DFT results

[HSE06 hybrid DFT] HfZrCo2Ni2In2 (P-4m2): net magnetization = 0.5 μB/atom
[r2SCAN+rVV10] CoAgCu4 (#99), (110) slab, 5.5 Å slab: net magnetization = 0.3 μB/atom
[WC] VWMoGe6 (Fmm2), (100) surface, 7.0 Å film: net magnetization = 0.2 μB/atom
[DFT (PBEsol)] FeCo4Ni (P3m1), (11-20) surface, 3.7 Å film (remark: doubtful): net magnetization = 1.8 μB/atom
[WC] RbNiBr3 (#194), (10-10) slab, 6.3 Å slab (remark: not the ground state): net magnetization = 0.4 μB/atom
[r2SCAN meta-GGA] Co4PdNi (#156), (11-20) slab, 5.1 Å slab: net magnetization = 1.4 μB/atom
[DFT (PBEsol)] Ti3CoPd2 (#123): net magnetization = 0.1 μB/atom
[HSE06 hybrid DFT] IrCo (#164), (10-10) slab, 9.2 Å slab: net magnetization = 1.3 μB/atom
[DFT (PBEsol)] FeCoPt4Ni2 (#139), (100) slab, 3.8 Å slab: net magnetization = 1.1 μB/atom
[DFT (PBEsol)] MnBiO4 (#65), (010) slab, 10.1 Å slab: net magnetization = 0.4 μB/atom
[DFT (PBEsol)] HfMoSn2Se8 (#12), nanosheet, 2 monolayers (remark: not the ground state): net magnetization = 0.0 μB/atom
[OFR2] Ni9Hf4Ti5 (#157): net magnetization = 0.1 μB/atom
[vdW-DF-cx+U+SOC] EuIrPt (#74): net magnetization = 2.3 μB/atom
[r2SCAN+rVV10] CrN2 (#187), (11-20) slab, 9.4 Å slab (remark: doubtful): net magnetization = 0.2 μB/atom
[MVS] Ni3Sn-type UPt3, (10-10) slab, 9.8 Å slab: net magnetization = 0.6 μB/atom
[DFT (PBEsol)] YRh2B2C, film, in (100) orientation,, t ≈ 8 Å, outermost Rh atoms replaced with Cu: net magnetization = 0.0 μB/atom
[r2SCAN meta-GGA] CoAl (#156), (11-20) slab, 5.3 Å slab: net magnetization = 0.8 μB/atom
[HSE06 hybrid DFT] EuZnSbF (#129), (101) slab, 7.7 Å slab: net magnetization = 1.8 μB/atom
[DFT (PBEsol)] Fe2PdAl2B2 (Cmmm), (100) surface, 7.2 Å film: net magnetization = 0.3 μB/atom
[TASK] B2 ScCo, (110) slab, 13.0 Å slab: net magnetization = 0.1 μB/atom
[r2SCAN meta-GGA] RuNi8 (I4/mmm), (101) surface, 12.7 Å film: net magnetization = 0.9 μB/atom
[r2SCAN meta-GGA] Mn3Fe (#139) (remark: doubtful): net magnetization = 0.1 μB/atom
[DFT (PBEsol)] CoNi4 (#12): net magnetization = 0.8 μB/atom
[mBEEF] CaMnSb2 (#129), (100) slab, 4.3 Å slab (remark: not the ground state): net magnetization = 1.0 μB/atom